B2 IrAl by r²SCAN (remark: doubtful) → DOS within ~0.4 eV of E$_{F}$ 0.325 states/eV per atom
NiMo3Al2B4 (Cm) by vdW-DF → DOS within ~0.4 eV of E$_{F}$ 0.522 states/eV per atom